First-principles data

[B3LYP-D4/C-PCM] the first intermediate in the aqueous cleavage of the Si-Si bond of SiH2(OH)-Si(SiH3)2GeH3 (a cluster model of SiGe) by HF2⁻, 3 further explicit waters, etchant at 1 mol/L, associative path; at this point: adduct: Si–Si_LG distance (LG: leaving group) = 2.359 Å
[B3LYP-D4/C-PCM] transition state in the aqueous oxidation of the Si-Si bond of SiH(SiH3)2-SiH3 (a cluster model of silicon) by H2O2 with HCl, 3 further explicit waters, etchant at 1 mol/L, its parts already together, one-step oxidation; at this point: 2 Si-O bonds form, Si-Si breaks, O-O breaks and H transfer: Si–Si_LG distance (LG: leaving group) = 2.457 Å, magnitude of the unstable-mode frequency = 605 cm⁻¹, silicon–oxygen separation along the forming bond = 2.616 Å, forming bond–leaving group bond angle = 49 deg
[B3LYP-D4/C-PCM] first intermediate in the aqueous cleavage of the Si-Si bond of Si(OH)3-SiH3 (a cluster model of silicon) by HF, 4 further explicit waters, etchant at 1 mol/L, associative path; at this point: adduct: Si–Si_LG distance (LG: leaving group) = 2.355 Å, d(Si–F) of the new bond = 1.771 Å, angle between the newly bound group and the leaving group at the reaction center = 87 deg
[B3LYP-D4/C-PCM] first transition state in the aqueous cleavage of the Si-Si bond of Si(SiH3)2(OH)-SiH3 (a cluster model of silicon) by HF with acetic acid, 3 further explicit waters, etchant at 1 mol/L, its parts already together, associative path; at this point: Si-F forms: Si–Si_LG distance (LG: leaving group) = 2.395 Å, magnitude of the unstable-mode frequency = 110 cm⁻¹, silicon–fluorine separation along the forming bond = 2.124 Å, forming bond–leaving group bond angle = 174 deg
[B3LYP-D4/C-PCM] the intermediate in the aqueous oxidation of the Si-Si bond of SiH2(OH)-SiH3 (a cluster model of silicon) by HO2⁻, 3 further explicit waters, etchant at 1 mol/L, multistep oxidation; at this point: adduct: Si–Si_LG distance (LG: leaving group) = 2.358 Å
[B3LYP-D4/C-PCM] third transition state in the aqueous cleavage of the Si-Si bond of SiH(OH)-SiH2 in the ring SiH(OH)(SiH2)3 (a cluster model of amorphous silicon) by HF2⁻, 3 further explicit waters, etchant at 1 mol/L, associative path; at this point: 2 H transfers: Si–Si_LG distance (LG: leaving group) = 4.234 Å, magnitude of the unstable-mode frequency = 922 cm⁻¹
[B3LYP-D4/C-PCM] the intermediate in the aqueous oxidation of the Si-Si bond of Si(OH)3-SiH2BH3⁻ (a cluster model of boron-doped silicon) by H2O2, 3 further explicit waters, etchant at 1 mol/L, multistep oxidation; at this point: adduct: Si–Si_LG distance (LG: leaving group) = 2.372 Å
[B3LYP-D4/C-PCM] first intermediate in the aqueous cleavage of the Si-Si bond of Si(OH)3-SiH3 (a cluster model of silicon) by water (helped by NH3), 3 further explicit waters, etchant at 1 mol/L, associative path; at this point: adduct: Si–Si_LG distance (LG: leaving group) = 2.367 Å
[B3LYP-D4/C-PCM] the first transition state in the aqueous oxidation of the Si-Si bond of SiH2(OH)-SiF3 (a cluster model of silicon) by HO2⁻, 3 further explicit waters, etchant at 1 mol/L, multistep oxidation; at this point: Si-O forms and 3 H transfers: Si–Si_LG distance (LG: leaving group) = 2.354 Å, magnitude of the unstable-mode frequency = 172 cm⁻¹
[B3LYP-D4/C-PCM] second transition state in the aqueous oxidation of the Si-Si bond of SiF-Si under the dimer of a nine-atom cage cut from Si(100) and capped with H (a cluster model of silicon) by peracetic acid, 3 further explicit waters, etchant at 1 mol/L, multistep oxidation; at this point: Si-O forms, Si-Si breaks, O-O breaks and H transfer: Si–Si_LG distance (LG: leaving group) = 2.438 Å, magnitude of the unstable-mode frequency = 126 cm⁻¹
[B3LYP-D4/C-PCM] intermediate in the aqueous oxidation of the Si-Si bond of Si(OH)3-SiH3 (a cluster model of silicon) by HO2⁻, 6 further explicit waters, etchant at 1 mol/L, multistep oxidation; at this point: adduct: Si–Si_LG distance (LG: leaving group) = 2.379 Å
[B3LYP-D4/C-PCM] the first transition state in the aqueous oxidation of the Si-Si bond of Si(GeH3)2(OH)-SiH3 (a cluster model of SiGe) by H2O2, 3 further explicit waters, etchant at 1 mol/L, multistep oxidation; at this point: Si-O forms and H transfer: Si–Si_LG distance (LG: leaving group) = 2.348 Å, magnitude of the unstable-mode frequency = 404 cm⁻¹, silicon–oxygen separation along the forming bond = 2.008 Å, forming bond–leaving group bond angle = 90 deg
[B3LYP-D4/C-PCM] second transition state in the aqueous oxidation of the Si-Si bond of Si(OH)F2-SiH3 (a cluster model of silicon) by peracetic acid, 3 further explicit waters, etchant at 1 mol/L, multistep oxidation; at this point: Si-O forms, Si-Si breaks and O-O breaks: Si–Si_LG distance (LG: leaving group) = 2.427 Å, magnitude of the unstable-mode frequency = 452 cm⁻¹
[B3LYP-D4/C-PCM] first transition state in the aqueous oxidation of the Si-Si bond of Si(OH)2F-SiH3 (a cluster model of silicon) by H2O2, 3 further explicit waters, etchant at 1 mol/L, multistep oxidation; at this point: Si-O forms and H transfer: Si–Si_LG distance (LG: leaving group) = 2.345 Å, magnitude of the unstable-mode frequency = 325 cm⁻¹, silicon–oxygen separation along the forming bond = 1.971 Å, forming bond–leaving group bond angle = 89 deg
[B3LYP-D4/C-PCM] second transition state in the aqueous oxidation of the Si-Si bond of Si(OH)3-SiH3 (a cluster model of silicon) by HO2⁻, 2 further explicit waters, etchant at 1 mol/L, multistep oxidation; at this point: Si-O forms, Si-Si breaks, O-O breaks and H transfer: Si–Si_LG distance (LG: leaving group) = 2.494 Å, magnitude of the unstable-mode frequency = 414 cm⁻¹
[ωB97X-D3(BJ)] the gas-phase addition WO2Cl2 + Si2H6 → W(SiH3O)2Cl2: Si···Si separation in the product (cleaved bond) = 5.40 Å, Mayer bond order of the broken Si–Si bond in the product = 0.00, distance between the newly bonded Si and O atoms in the product = 1.66 Å, Mayer bond order between the newly bonded Si and O atoms in the product = 1.02, partial charge on the product's tungsten atom (Hirshfeld scheme) = 0.66 e, partial charge on the reaction-site silicon of the product (Hirshfeld) = 0.39 e
[B3LYP-D4/C-PCM] third transition state in the aqueous cleavage of the Si-Si bond of SiH3-SiH3 (a cluster model of silicon) by OH⁻, 3 further explicit waters, etchant at 1 mol/L, associative path; at this point: H transfer: Si–Si_LG distance (LG: leaving group) = 4.174 Å, magnitude of the unstable-mode frequency = 695 cm⁻¹
[B3LYP-D4/C-PCM] the first transition state in the aqueous cleavage of the Si-Si bond of SiHF-Si on an edge of a ten-atom cage cut from silicon and capped with H, as on a (100) face (a cluster model of silicon) by OH⁻, 3 further explicit waters, etchant at 1 mol/L, associative path; at this point: Si-O forms and 2 H transfers: Si–Si_LG distance (LG: leaving group) = 2.346 Å, magnitude of the unstable-mode frequency = 898 cm⁻¹, silicon–oxygen separation along the forming bond = 2.667 Å, forming bond–leaving group bond angle = 84 deg
[B3LYP-D4/C-PCM] the intermediate in the aqueous oxidation of the Si-Si bond of SiH2(OH)-SiH2BH3⁻ (a cluster model of boron-doped silicon) by peracetic acid, 3 further explicit waters, etchant at 1 mol/L, multistep oxidation; at this point: adduct: Si–Si_LG distance (LG: leaving group) = 2.361 Å
[B3LYP-D4/C-PCM] transition state in the aqueous oxidation of the Si-Si bond of SiH-Si across the dimer of a nine-atom cage cut from Si(100) and capped with H (a cluster model of silicon) by peracetic acid, 3 further explicit waters, etchant at 1 mol/L, one-step oxidation; at this point: 2 Si-O bonds form, Si-Si breaks, O-O breaks and 4 H transfers: Si–Si_LG distance (LG: leaving group) = 2.485 Å, magnitude of the unstable-mode frequency = 451 cm⁻¹, silicon–oxygen separation along the forming bond = 1.853 Å, forming bond–leaving group bond angle = 70 deg
[B3LYP-D4/C-PCM] fourth transition state in the aqueous cleavage of the Si-Si bond of Si(OH)3-SiH3 (a cluster model of silicon) by water, 2 further explicit waters, in pure water, associative path; at this point: H transfer: Si–Si_LG distance (LG: leaving group) = 4.120 Å, magnitude of the unstable-mode frequency = 849 cm⁻¹
[B3LYP-D4/C-PCM] intermediate in the aqueous cleavage of the Si-Si bond of SiH(GeH3)(SiH3)-SiH3 (a cluster model of SiGe) by HF, 3 further explicit waters, etchant at 1 mol/L, associative path; at this point: adduct: Si–Si_LG distance (LG: leaving group) = 2.339 Å, d(Si–F) of the new bond = 1.866 Å, angle between the newly bound group and the leaving group at the reaction center = 93 deg
[B3LYP-D4/C-PCM] second transition state in the aqueous cleavage of the Si-Si bond of Si(OH)-Si at a corner of a ten-atom cage cut from silicon and capped with H, as on a (111) face (a cluster model of silicon) by water, 3 further explicit waters, in pure water, associative path; at this point: Si-Si breaks (remark: the vibrations don't confirm a saddle): Si–Si_LG distance (LG: leaving group) = 3.842 Å, magnitude of the unstable-mode frequency = 17 cm⁻¹
[B3LYP-D4/C-PCM] second intermediate in the aqueous cleavage of the Si-Si bond of SiH2(OH)-SiH2OH (a cluster model of silicon) by F⁻, 3 further explicit waters, etchant at 1 mol/L, associative path; at this point: with the bond broken and a new group on the center: Si–Si_LG distance (LG: leaving group) = 4.189 Å, d(Si–F) of the new bond = 1.641 Å, angle between the newly bound group and the leaving group at the reaction center = 107 deg